Computed values

crystal; space group; case; theory; remark; result
Ti3Ru(110); P4/mmm; 8.6 Å slab; HSE06; -; electronic density of states near the Fermi level (within about 0.2 eV) 0.468 states/eV per atom
Hf2TaS5Te; Cm; atomically thin sheet, number of layers: 2; HSEsol; -; electronic density of states near the Fermi level (within about 0.2 eV) 0.271 states/eV per atom
Y2RuFe3(10-10); P63/mmc; 8.7 Å slab; r2SCAN; -; "electronic density of states near the Fermi level (within about 0.2 eV) 0.750 states/eV per atom; spin polarisation in the vicinity of the Fermi level -40.17 %; maximum site-projected spin moment 2.969 Bohr magnetons"
YRu2CP; Cmcm; (100) surface, 5.6 Å film; r2SCAN+SOC; -; electronic density of states near the Fermi level (within about 0.2 eV) 0.659 states/eV per atom
Nb6Mo5Cu(001); Immm; 6.7 Å slab; r2SCAN; -; electronic density of states near the Fermi level (within about 0.2 eV) 1.064 states/eV per atom
YScCu2; P4/mmm; -; HISS; -; "electronic density of states near the Fermi level (within about 0.2 eV) 0.494 states/eV per atom; Fermi velocity averaged over the Fermi surface 5.664 10⁵ m/s"
ordered Hf0.5Ti0.5N(11-20); R-3m; 6.2 Å slab; r2SCAN; -; electronic density of states near the Fermi level (within about 0.2 eV) 0.538 states/eV per atom
Pd3In; Pm-3m; -; PBEsol; -; "electronic density of states near the Fermi level (within about 0.2 eV) 0.826 states/eV per atom; Fermi velocity averaged over the Fermi surface 3.515 10⁵ m/s"
MgIr2Zn6; R-3m; (11-20) surface, 10.9 Å film; HSE06; -; electronic density of states near the Fermi level (within about 0.2 eV) 0.270 states/eV per atom
Ti2ZnGe3; Amm2; -; PBEsol; -; electronic density of states near the Fermi level (within about 0.2 eV) 0.505 states/eV per atom
WRh3Al2; P4/mmm; -; vdW-DF-cx; -; electronic density of states near the Fermi level (within about 0.2 eV) 0.327 states/eV per atom
Y2CuAl3; Cm; (010) surface, 11.1 Å film; r2SCAN; doubtful; electronic density of states near the Fermi level (within about 0.2 eV) 0.625 states/eV per atom
TiMo6(100); Fmmm; 6.3 Å slab; HSE06; doubtful; electronic density of states near the Fermi level (within about 0.2 eV) 0.737 states/eV per atom
IrRhGe4; I41/amd; (110) surface, 6.2 Å film; rVV10; -; electronic density of states near the Fermi level (within about 0.2 eV) 0.498 states/eV per atom
Mo2GaC MAX phase(10-10); -; 13.1 Å slab; HSE06; -; electronic density of states near the Fermi level (within about 0.2 eV) 0.546 states/eV per atom
NbW2(10-10); P-3m1; 7.8 Å slab; rev-vdW-DF2; -; electronic density of states near the Fermi level (within about 0.2 eV) 0.887 states/eV per atom